1. Ga₄SiO₈ in C2/m: r2SCAN meta-GGA r2SCAN electronic dielectric constant 3.47
2. Ga₂ZnGeP₄ in I-42m, temperature: 300: Boltzmann equation in PET-MAD, on a structure that the potential relaxed and DFT didn't relative weight of the Wigner coherence term in κ_lat at 300 K (BTE with an ML interatomic potential) 0.00 %, Γ_4ph/Γ_total of heat-carrying modes (300 K, BTE, ML potential) 13.0 %, cutoff MFP giving half of the total lattice thermal conductivity at 300 K by the BTE with a machine-learned force field 501.6 nm, 300 K lattice thermal conductivity (LTC) along a from the Peierls–Boltzmann equation using a machine-learned potential 49.71 W/(m K), BTE-calculated LTC along the b axis at 300 K using a machine-learning force field (MLFF) 49.71 W/(m K), c-axis lattice thermal conductivity at 300 K from the Boltzmann transport equation with a machine-learned potential 47.89 W/(m K)